Computed values

amorphous SiO2 with 4.1 OH per nm², reaction O-H* + Ru(EtCp)2 → O-Ru(EtCp)* + EtCpH (Ru(EtCp)2 = bis(ethylcyclopentadienyl)ruthenium) at a full inhibitor layer of (diethylamino)trimethylsilane (bound by SiMe3(NEt2) + H* → SiC3H9* + C4H11N; 2.8 per nm²), 1.45 nm² cell by optB88-vdW//r2SCAN+rVV10 (remark: not checked against measurements; from a constrained structure, not a true saddle; one patch of a glass that a learned potential made; the slab has a lower form) => ΔE_TS (vs. separated reactants) 4.59 eV, activation energy E_a referenced to the adsorbed state 5.45 eV
P-doped amorphous SiO2 (PSG) with eight Si atoms for every P atom (simulation cell Si32P4O74), reaction P-O + HCl → P-Cl + H-O of one molecule with one P-O bond, P–O scission at a site chosen as representative, 1.56 Å bond, target P bound to 4 O, leaving-group O shared by 1 P and 1 Si with a bridging angle of 144° by rev-vdW-DF2 on r2SCAN+rVV10 geometries (remark: barely checked against measurements; the glass is a bond-switching model; other bonds change too; probably about 0.2 eV too low, to judge by coupled cluster on molecules; the highest of 2 saddles; a higher saddle may lie on the way) => saddle-point energy (isolated molecule + pristine glass taken as zero) 2.10 eV, activation energy relative to the molecule's lowest-energy state next to the bond 2.53 eV
W (110), bare, reaction Hf(NMe2)4 → C8H23HfN4* + H* (by C-H scission; Hf(NMe2)4 = tetrakis(dimethylamido)hafnium) at a full inhibitor layer of N,N-dimethylaniline (bound by PhNMe2 → C8H10N* + ½ H2; 2.0 per nm²), less one molecule per cell,, surface cell area 1.48 nm² by r2SCAN+rVV10 (remark: not checked against measurements) => ΔE_TS (vs. separated reactants) -0.85 eV, activation energy E_a referenced to the adsorbed state 0.42 eV, change in transition-state energy on inhibition, inhibited minus uninhibited, most favourable site on each surface 2.77 eV, ΔE_rxn (separated reactants → adsorbed products) -2.02 eV
a-Al2O3 slab with 7.2 surface OH per nm², reaction [C2H5O]* + Ru(tmm)(CO)3 → [C2H5O]Ru(tmm)(CO)2* + CO (Ru(tmm)(CO)3 = tricarbonyl(trimethylenemethane)ruthenium) at a full inhibitor layer of ethanol (bound by EtOH + OH* → C2H5O* + H2O; 5.4 per nm²), surface cell area 1.11 nm² by optB88-vdW//r2SCAN+rVV10 (remark: not checked against measurements; one patch of a glass that a learned potential made; the slab has a lower form) => ΔE_TS (vs. separated reactants) 1.32 eV, activation energy E_a referenced to the adsorbed state 2.07 eV, ΔE_rxn (separated reactants → adsorbed products) 1.30 eV, energy of the separated products relative to the separated reactants 1.32 eV
hydroxylated monoclinic ZrO2(-111), with 4.5 bridging OH per nm², reaction O-[C3H9Si]* + Hf(NMe2)4 → O-Hf(NMe2)3* + [C3H9Si]NMe2 (Hf(NMe2)4 = tetrakis(dimethylamido)hafnium) at a full inhibitor layer of (dimethylamino)trimethylsilane (bound by SiMe3(NMe2) + H* → SiC3H9* + C2H7N; 3.0 per nm²), 1.33 nm² cell by rev-vdW-DF2//r2SCAN+rVV10 (remark: not checked against measurements; from a constrained structure, not a true saddle) => ΔE_TS (vs. separated reactants) 3.76 eV, activation energy E_a referenced to the adsorbed state 4.38 eV
Ru (0001), bare, reaction HfCp(NMe2)3 → C11H22HfN3* + H* (by C-H scission; HfCp(NMe2)3 = (cyclopentadienyl)tris(dimethylamido)hafnium) at a full inhibitor layer of butylamine (bound by BuNH2 → C4H10N* + ½ H2; 2.5 per nm²), less one molecule per cell,, surface cell area 1.57 nm² by r2SCAN+rVV10 (remark: not checked against measurements; an unconfirmed saddle) => ΔE_TS (vs. separated reactants) -1.26 eV, activation energy E_a referenced to the adsorbed state 0.72 eV, change in transition-state energy on inhibition, inhibited minus uninhibited, most favourable site on each surface 1.79 eV
a-SiCN:H (39 at.% H, Si36N22C28H54), reaction Si-N + HF → Si-F + H-N of one molecule with one Si-N bond, lowest located in a site search for this bond type by r2SCAN on r2SCAN+rVV10 geometries (remark: barely checked against measurements; the glass is a bond-switching model; probably about 0.2 eV too low, to judge by coupled cluster on molecules; the molecule may have easier ways to react) => saddle-point energy (isolated molecule + pristine glass taken as zero) -0.19 eV
a-Si3N4 surface bearing 4.3 NH2 groups and 4.3 NH groups per nm², reaction N-H* + Ru(EtCp)2 → N-Ru(EtCp)* + EtCpH (Ru(EtCp)2 = bis(ethylcyclopentadienyl)ruthenium) at a full inhibitor layer of pivalic acid (bound by tBuCOOH + NH2* → C5H9O2* + NH3; 3.4 per nm²), surface cell area 1.16 nm² by HSE06-D3(BJ)//r2SCAN+rVV10 (remark: not checked against measurements; a structure isn't fully relaxed; from a constrained structure, not a true saddle; its edge-sharing tetrahedra may be unusually reactive; one patch of a glass that a learned potential made; the slab has a lower form) => ΔE_TS (vs. separated reactants) 9.62 eV, activation energy E_a referenced to the adsorbed state 10.25 eV, change in transition-state energy on inhibition, inhibited minus uninhibited, most favourable site on each surface 7.94 eV
amorphous HfO2 with 6.7 OH per nm², reaction O-H* + HfCp2Cl2 → O-Hf(C5H5)Cl2* + CpH (HfCp2Cl2 = dichlorobis(cyclopentadienyl)hafnium) at a full inhibitor layer of butanethiol (bound by BuSH + OH* → C4H9S* + H2O; 3.3 per nm²), 1.19 nm² cell by r2SCAN+rVV10 (remark: not checked against measurements; a surface atom is drawn up, over an unknown barrier; from a constrained structure, not a true saddle; one patch of a glass that a learned potential made) => ΔE_TS (vs. separated reactants) 1.44 eV, activation energy E_a referenced to the adsorbed state 2.27 eV, change in transition-state energy on inhibition, inhibited minus uninhibited, most favourable site on each surface 2.15 eV
pristine (100) surface of TiN, reaction Ru(EtCp)(dmpd) → Ru(EtCp)* + dmpd* (Ru(EtCp)(dmpd) = (2,4-dimethylpentadienyl)(ethylcyclopentadienyl)ruthenium) at a full inhibitor layer of bis(dimethylamino)dimethylsilane (bound by SiMe2(NMe2)2 → SiC4H12N* + C2H6N*; 1.1 per nm²), less one molecule per cell,, surface cell area 1.78 nm² by optB88-vdW//r2SCAN+rVV10 (remark: not checked against measurements; from a constrained structure, not a true saddle) => ΔE_TS (vs. separated reactants) 1.14 eV, change in transition-state energy on inhibition, inhibited minus uninhibited, most favourable site on each surface 1.16 eV
Cu (111), bare, reaction [C4H9S]* + HfCp(NMe2)3 → NMe2* + [C4H9S]Hf(C5H5)(NMe2)2 (HfCp(NMe2)3 = (cyclopentadienyl)tris(dimethylamido)hafnium) at a full inhibitor layer of butanethiol (bound by BuSH → C4H9S* + ½ H2; 6.1 per nm²), surface cell area 1.48 nm² by optB88-vdW//r2SCAN+rVV10 (remark: not checked against measurements; a structure isn't fully relaxed; a surface atom is drawn up, over an unknown barrier; an inhibitor lifts off the surface, over an unknown barrier; from a constrained structure, not a true saddle) => ΔE_TS (vs. separated reactants) 2.35 eV, activation energy E_a referenced to the adsorbed state 3.07 eV
Si28B6P4O75 model of BPSG with three B and two P for every 14 Si, reaction P=O + HF → P(F)-OH of one molecule with one P=O bond, for one 1.45 Å P=O bond chosen for a low-energy transition state, attacked P bonded to 4 O, double-bonded O to 1 P by PBE0-D3(BJ) on r2SCAN+rVV10 geometries (remark: barely checked against measurements; the glass is a bond-switching model; other bonds change too; probably about 0.2 eV too low, to judge by coupled cluster on molecules; the highest of 2 saddles; a higher saddle may lie on the way) => saddle-point energy (isolated molecule + pristine glass taken as zero) 0.25 eV, activation energy relative to the molecule's lowest-energy state next to the bond 0.81 eV